Within PBE+D3(BJ), hexagonal ordered W0.25Mo0.75Se2 (P-6m2) ([1-100] axis strained uniaxially by +0.5%) is found to have an energy relative to the unstrained cell of 0.273 meV/atom and a uniaxial stress, positive in tension of 0.883 GPa.

Within DFT-LDA, Zn3Sb2 (Pn-3m) is found to have a volume of 23 Å³/atom.

Within MACE-MPA-0 (machine-learned potential), hexagonal CdIn2SnO6 (P-6m2) is found to have an elastic constant C44 of 34.32 GPa and a Poisson's ratio (Hill average) of 0.415.

monoclinic HfWTi2O8 (Pm) (under biaxial strain of +1% in the (001) plane) was studied in vdW-DF-C09 (remark: doubtful), where its density of states within about 0.4 eV of the Fermi level equals 0.421 states/eV per atom.

OsRh3B8 (Amm2) was studied in SevenNet-l3i5 (machine-learned potential), where its formation energy equals -0.3 eV/atom.

YHg (Pm-3m) (-1% biaxial strain in the (001) plane) was studied in r²SCAN, where its density of states within about 0.2 eV of the Fermi level equals 0.763 states/eV per atom, its mean Fermi velocity equals 4.764 10⁵ m/s, its energy relative to the unstrained cell equals 1.555 meV/atom and its mean in-plane stress, positive in tension equals -0.890 GPa.

Within SevenNet-l3i5+D3(BJ) (machine-learned potential), trigonal CaZrO3 (P3m1) (under biaxial strain of -2% in the (0001) plane) is found to have a lowest optical phonon at the zone centre (negative if imaginary) of 160.9 cm⁻¹.

Within GGA-PBEsol, orthorhombic Sr2OF2 (Cmmm) (remark: doubtful) is found to have a hole mass (harmonic mean over directions) of 3.095 m_e.